Simulation summary

Compound & Space group & Theory & Result \\
\hline
NH$_4$Al(BH$_4$)$_4$ & Fddd & r2SCAN+rVV10 & bandgap pressure coefficient α$_P$ -220 meV/GPa; computed volumetric deformation potential of the energy gap 2.30 eV; K 10.5 GPa \\
AgCrTiS4 & I212121 & DFT-r2SCAN & bandgap pressure coefficient α$_P$ -29.2 meV/GPa; computed volumetric deformation potential of the energy gap 2.49 eV; computed V(∂E$_g$^dir/∂V) 2.49 eV; volume scaling exponent of the magnetic moment 0.43; K 85.3 GPa \\